formula & space group & functional & remark & CBM effective mass [m_e] \\
\hline
ZrAlNaO$_4$ & I$\bar{4}$ & DFT (PBEsol) & - & 0.61 \\
MgZn4S5 & I-4m2 & DFT (r2SCAN) & - & 0.21 \\
Sr2SbBr & I41/amd & MS-B86bl & doubtful & 0.43 \\
TaBa$_2$RbO$_5$ & Immm & DFT (r2SCAN) & doubtful & 1.30 \\
AuScF$_4$ & P4/mmm & r2SCAN+D3(BJ)-ATM & - & 0.63 \\
GaCuBe₂Se₄ & I4̄2m & DFT (r2SCAN) & - & 0.44 \\
KNbS2 & P-6m2 & DFT (r2SCAN) & doubtful & 0.92 \\
Al$_2$InScN$_4$ & P$\bar{4}$m2 & DFT (r2SCAN) & - & 0.29 \\
ZnCdMg$_2$Te$_4$ & I$\bar{4}$ & DFT (r2SCAN) & - & 0.16 \\
PdFr$_2$H$_6$ & Fm$\bar{3}$m & DFT (r2SCAN) & - & 1.05 \\
OsK$_2$O$_2$Br$_2$Cl$_2$ & Fmmm & DFT-LDA & doubtful & 4.33 \\
TlHBr & Immm & WC & - & 0.58 \\
Pb$_3$MgO$_4$ & P$\bar{4}$3m & AM05 & - & 0.80 \\
Li$_5$HF$_4$ & R$\bar{3}$m & DFT (PBEsol) & - & 0.73 \\
GaAl3P2Sb2 & P-4m2 & MS-B86bl & - & 0.41 \\
Ag5BiF8 & C2/m & DFT-LDA & - & 1.66 \\
Mg$_5$SeS$_2$Te$_2$ & Imm2 & revTPSS & - & 0.23 \\
NiGeO$_3$ & R3c & HLE16 & not the ground state & 3.32 \\
Cs2AgCl7 & I4/mmm & DFT (r2SCAN) & - & 0.56 \\
BiAlCa$_2$O$_6$ & I4/m & hybrid DFT (HSE06) & - & 0.40 \\
SnMg$_2$S$_3$O & Cm & hybrid DFT (HSE06) & - & 0.28 \\
Li2HgSe2 & I4/mmm & DFT-LDA & - & 0.22 \\
Cd$_2$Si$_2$P$_3$Sb & C2 & hybrid DFT (HSE06) & - & 0.24 \\
Cd4BeSe2Te3 & Imm2 & r2SCAN+rVV10 & - & 0.12 \\
ordered AgBr$_{0.75}$I$_{0.25}$ & I$\bar{4}$2m & DFT (PBEsol) & - & 0.17 \\
Zn$_2$CdBe$_3$Se$_6$ & P3m1 & OFR2 & - & 0.19 \\
Cd$_2$Pb$_2$S$_3$Te & Pm & hybrid DFT (HSE06) & - & 0.31 \\
BeMg$_3$O$_4$ & P6$_3$mc & BLYP & - & 0.42 \\
SnIn$_2$ZnN$_4$ & I$\bar{4}$ & hybrid DFT (HSE06) & - & 0.08 \\
Al$_2$K$_2$Se$_3$Te & C2 & r2SCAN+D3(BJ)-ATM & - & 0.28 \\
Sn$_2$BaS$_3$ & P$\bar{3}$m1 & WC & - & 0.22 \\
GaCaAsO & P6$_3$mc & MS-PBEl & - & 0.12 \\